First-principles data

Q: What does G0W0 with spin-orbit coupling give for kesterite Ag2ZnSiSe4?
A: The calculated E_gap is 2.08 eV.

Q: What does DFT-r2SCAN give for a Cl_i center in Zr5N6 [C2/m, no. 12] (remark: with the framework broken)?
A: The binding energy for single-Cl insertion is -2.05 eV.

Q: What does DFT-r2SCAN give for the Fe3CoAl4 (1 1 0) surface [P4/mmm, no. 123]?
A: The surface energy σ is 2.18 J/m^2.

Q: What does DFT-HSE06 give for Cd4Te3Se [P-43m, no. 215]?
A: The calculated minimum direct energy gap is 1.44 eV.

Task: estimate the r²SCAN+rVV10 result for Cu2MgGeSe4 [I-42m, no. 121].
Answer: net spin moment 0.00 μ_B/atom

Q: What does r²SCAN+D4 give for the TaS5 (0 1 0) surface [P21/m, no. 11] (remark: perhaps lowered by a distortion)?
A: The surface energy σ is 0.27 J/m^2.

Q: What does r²SCAN+rVV10 give for the Cs3(SeH)Se (1 3 0) surface [P21/c, no. 14]?
A: The surface energy σ is 0.22 J/m^2.

Task: estimate the DFT-r2SCAN result for Cs2S2O6 [P63mc].
Answer: modulus of rigidity 8 GPa and E 21 GPa
When Cs2S2O6 (hexagonal) is measured, the shear modulus is 7.66 GPa (293 K, Hill average of single-crystal constants, optical).

Q: What does DFT-r2SCAN give for SrRh4As3 [P4/mmm, no. 123]?
A: The average volume per atom is 18.1 A^3/atom.

Task: estimate the DFT-r2SCAN result for CuGe2As3 [Cc].
Answer: modulus of rigidity 43 GPa and E 107 GPa

Q: What does the study of adsorption in BEEF-vdW (on RPBE's structures) give for the Ti8CO4 (1 0 0) surface [P-4m2, no. 115]?
A: The BEEF-vdW ensemble uncertainty in the H adsorption energy is 0.12 eV.

Task: estimate the r²SCAN+rVV10 result for Sc2Ge2O7 [P21/m].
Answer: E_form -2.74 eV atom⁻¹